Simulation summary

formula; space group; case; functional; metastable (+/0) thermodynamic transition level above the valence band edge [eV]
monoclinic HfO₂; P2₁/c; barium–vacancy defect pair (BaHf–VO); PBE0; 1.06